First-principles data

## B substituting for Si at the coincidence interface of B20 CoSi(001) with Ta-terminated WC-type TaN(0001), 1.54 nm² of interface per solute atom, surface cell ratio 8:21, relative rotation 0°, residual TaN strain -0.5% / -1.5%
DFT (r2SCAN) results
remark: not checked against measurements; an idealized interface, with no sites tried inside the TaN; the host has moments that may be an artifact; the interface was relaxed in a higher electronic state; the conductor would break within itself first
segregation energy at the TaN fracture surface relative to substitutional solute in bulk CoSi (negative if favourable): 0.60 eV

## one Ir atom on free-standing pristine monolayer 1T-ZrS2, where it lands, in a periodic sheet of 48 atoms
HSE06+rVV10 on r2SCAN+rVV10 geometries results
HOMO level, with the atom-side vacuum level as zero: -6.26 eV
LUMO energy relative to the vacuum level on the atom's side: -5.28 eV

## La-substituted Pbca Hf0.5Zr0.5O2 (antipolar orthorhombic), La/(all cations) = 6.25%, compensating O vacancy site fraction = 1.56%, lattice-matched to the polar phase's (111) plane under -2% biaxial strain, own minimum-energy orientation, cation disorder from a single Hf15Zr15La2O63 SQS
r2SCAN+rVV10 results
average QTAIM atomic charge of La: 2.12 e
average QTAIM atomic charge of Hf: 2.72 e
average QTAIM atomic charge of Zr: 2.68 e
average QTAIM atomic charge of O: -1.35 e

## GeSi3 in P-4m2, vanadium (V, which isn't a vacancy) on Ge's site, an ordered alloy, with the pure elements as reservoirs
hybrid DFT (HSE06) results
remark: a hybrid suits this metal reservoir poorly; not checked against measurements
defect formation enthalpy with the Fermi energy at midgap: 1.97 eV
favored charge state for the Fermi level at the gap center: -1 e
ΔE_f(q = 0) with the Fermi energy at the VBM: 2.33 eV
ΔE_f(q = -1) with the Fermi energy at the VBM: 2.43 eV

## clean Ge(001)-2×1, reaction P (adatom) + Ge (top layer) → P (top layer) + Ge (adatom) (an adatom's exchange into the top layer), 2.56 nm² cell
transition-state theory on r2SCAN+rVV10 results
remark: not checked against measurements
log10 of the rate constant in s⁻¹ at 300 °C: 7.0
log10 of the rate constant in s⁻¹ at 400 °C: 7.9
log10 of the rate constant in s⁻¹ at 500 °C: 8.5

## HfOsP in P-62m, r2SCAN structure
LAK results
ρ₀λ product along a (constant mean free path approximation): 30.0 ×10⁻¹⁶ Ω m²
ρ₀λ product along c (constant mean free path approximation): 8.57 ×10⁻¹⁶ Ω m²
resistivity scaling figure of merit ρλ (constant-λ approximation, from orientation-averaged σ): 16.4 ×10⁻¹⁶ Ω m²

## NH2/NH-terminated β-Si3N4(10-10) (4.5 NH2 nm⁻², 4.5 NH nm⁻²), band of the N-H stretch of NH bonded to two Si (6 modes per cell), in-plane cell area of 1.3 nm²
rev-vdW-DF2 results
remark: such values missed their lab check in r2SCAN+rVV10
intensity-weighted band centre (harmonic): 3412 cm-1

## Si dangling bond (backed by two Si and one O) with added H near the interface of HfO2/SiO2 on Si(001) (model 2), 0.6 Å deep in Si, interface 1, top SiO2/Si(001) interface
DFT (r2SCAN) results
remark: one site in one model; this method missed its lab check
length of the Si-H bond, charge 0: 1.489 angstrom
harmonic Si-H stretch wavenumber, charge state 0: 2168 cm-1
anharmonic Si-H stretch wavenumber, charge state 0: 2097 cm-1
Si-D stretch frequency in the harmonic approximation, charge state 0: 1560 cm-1
anharmonically corrected Si-D stretch wavenumber for charge state 0: 1523 cm-1

## HfF4(s) in C2/c, etch reaction HfF4(s) + CF3COOH(g) → HfF3(CF3COO)(g) + HF(g)
RPBE//r2SCAN+rVV10 results
remark: only r2SCAN+rVV10 has a lab check's verdict
energy of the overall reaction per atom removed: 0.93 eV

## gas-phase ion-pair formation e⁻ + ReO3Me → ReO3⁻ + CH3⁺ + e⁻
B2GP-PLYP-D3(BJ)//ωB97X-D3(BJ) results
remark: not checked against measurements
thermodynamic threshold (T = 0 K): 9.93 eV

## low-density amorphous InGaZnO4 (4.75 g/cm³), O atom (bonded to 1 In, 1 Ga and 2 Zn; 3.79 Å from the defect) at interstitial H (charge +1; as a hydroxyl; nearest metals In at 2.6 Å, In at 2.6 Å, In at 3.0 Å, Ga at 3.0 Å and Zn at 3.3 Å)
DFT (r2SCAN) results
remark: not checked against measurements; a learned potential made the glass; without the cell's charged background, about 0.2 eV higher per unit of positive charge; with the core hole its sign may differ
O 1s binding energy shift in the initial-state approximation, relative to the O mean in the pristine film: 0.30 eV
O 1s binding energy shift without final-state effects, relative to the same atom in the absence of the defect: 0.24 eV

## a-SiO2 slab with 4.1 surface OH per nm², reaction O-H* + RuCpEt(CO)2 → O-Ru(C5H5)(CO)2* + C2H6 (RuCpEt(CO)2 = dicarbonyl(cyclopentadienyl)(ethyl)ruthenium) at a full inhibitor layer of (dimethylamino)trimethylsilane (bound by SiMe3(NMe2) + H* → SiC3H9* + C2H7N; 2.8 per nm²), less one molecule per cell,, supercell area 1.45 nm², p_gas = 10 Pa
transition-state theory on HSE06-D3(BJ)//r2SCAN+rVV10 results
remark: not checked against measurements; a spectator ligand has slipped on or left its metal; one patch of a glass that a learned potential made; the slab has a lower form; with estimated vibrations
log10 of the rate constant from the adsorbed state in s⁻¹ at 250 °C: -13.9

## SrPt3Al2 in P6/mmm, r2SCAN structure
LAK + Boltzmann transport with a constant mean free path results
remark: the same calculation in r2SCAN missed its lab check; so anisotropic that a polycrystal's value can lie far from the mean
ordinary R_H (B ∥ a, B → 0, 295 K): 4.42 ×10⁻¹⁰ m³/C
ordinary Hall resistivity per unit field ρ_H/B at 295 K for weak B along c (negative for electron-like conduction): -9.21 ×10⁻¹⁰ m³/C
direction-averaged ordinary low-field Hall coefficient R_H at 295 K (negative for electrons): -0.125 ×10⁻¹⁰ m³/C

## amorphous Ga-Zn oxide (Ga:Zn = 1:1), Zn atom (neighbours O at 1.94, 1.95, 1.98 and 2.11 Å; H at 1.90 Å; nearest metal Zn at 2.69 Å; 1.9 Å from the defect) at interstitial H (charge 0; as H on metal; nearest metals Zn at 1.7 Å, Zn at 1.9 Å, Ga at 3.1 Å, Zn at 3.4 Å and Ga at 3.6 Å)
DFT (r2SCAN) results
remark: a learned potential made the glass; the structure isn't a minimum in HSE06; the isotropic part lacks core polarization; this form is never the stable one in HSE06
⁶⁷Zn isotropic hf coupling: -42.2 MHz
zinc-67 principal hyperfine parameter A of smallest magnitude: -33.5 MHz
⁶⁷Zn hyperfine principal value (intermediate in magnitude): -38.6 MHz
⁶⁷Zn HFC tensor principal value of greatest magnitude: -54.5 MHz

## elementary step CH3CHCH* → CH2CHCH* + H* at the Co/Si-terminated (110) surface of CoSi2
harmonic transition-state theory on r2SCAN+rVV10//rev-vdW-DF2 results
remark: the same calculation in rev-vdW-DF2 missed its lab check on barriers
log10 of the forward rate coefficient in s⁻¹ at 200 °C: 4.6
log10 of the forward rate coefficient in s⁻¹ at 300 °C: 6.0
log10 of the forward rate coefficient in s⁻¹ at 400 °C: 6.9
log10(k_rev/s⁻¹) at 300 °C, per site at unit coverages: 4.6

## *AlBr2 → *AlBr + *Br over W(110)
RPBE//rev-vdW-DF2 results
remark: a bond is so stretched that an adsorbate may be little more than its pieces; the barrier may be far too high, as the path may not begin at the reactant's lowest pose; the path may not begin at the reactant's pose; the saddle is mainly another motion than the bond's breaking
forward activation barrier from the adsorbed reactant: 0.59 eV